| crystal | system | theory | remark | energy of the molecule beside the bond before it reacts (relative to the free gas and the empty glass) [eV] |
|---|---|---|---|---|
| organosilicate glass (SiCOH) with CH3/Si = 2/3 (Si27C18O45H54 model) | reaction Si-O + H2O → Si-OH + H-O of one molecule with one Si-O bond, at a typical Si–O–Si linkage of 145°, breaking bond 1.63 Å, target Si bonded to 3 O and 1 C, leaving O to 2 Si | r2SCAN on r2SCAN+rVV10 geometries | not checked against measurements; the glass is a bond-switching model | -0.31 |
| Si36N22C28H54 model of a-SiCN:H at 39 at% H | reaction Si-N + CH3OH → Si-OCH3 + H-N of one molecule with one Si-N bond, a single 1.77 Å bond taken as typical, Si under attack has 1 Si–N and 3 Si–C bonds, leaving N bridges 3 Si with angles of 113° and 119° to the attacked bond | PBE0-D3(BJ) on r2SCAN+rVV10 geometries | not checked against measurements; the glass is a bond-switching model | -0.40 |
| amorphous phosphosilicate with a 1:8 phosphorus-to-silicon atom ratio (represented by Si32P4O74) | reaction P=O + H2O → P(OH)-OH of one molecule with one P=O bond, at one 1.45 Å bond picked for a low transition state and for a low product, with the attacked P bonded to 4 O, and the double bond's O to 1 P | rev-vdW-DF2 on r2SCAN+rVV10 geometries | not checked against measurements; the glass is a bond-switching model | -0.23 |
| amorphous Si44N62H26 (a model of SiN:H at 20 at.% H concentration) | reaction Si-N + NH3 → Si-NH2 + H-N of one molecule with one Si-N bond, for one representative 1.71 Å Si–N bond, attacked Si coordinated by 4 N, leaving N by 3 Si, at 111° and 131° to the breaking bond | r2SCAN+rVV10 | not checked against measurements; the glass is a bond-switching model | 1.00 |
| FSG (SiOF) with 7 at.% F (modeled as Si36F8O68) | reaction Si-O + H2 → Si-H + H-O of one molecule with one Si-O bond, one representative site, d(Si–O) = 1.62 Å, ∠Si–O–Si = 150°, attacked Si bound to 4 O, leaving O to 2 Si | rev-vdW-DF2 on r2SCAN+rVV10 geometries | not checked against measurements; the glass is a bond-switching model | -0.15 |
| BPSG with an atomic ratio B:P:Si = 3:2:14 (modeled as Si28B6P4O75) | reaction B-O + HCl → B-Cl + H-O of one molecule with one B-O bond, one 1.35 Å bond screened for low product energy, nearest neighbours 3 O for the attacked B and 1 B plus 1 Si for the leaving O, whose bond angle is 134° | r2SCAN+rVV10 | not checked against measurements; the glass is a bond-switching model | -0.06 |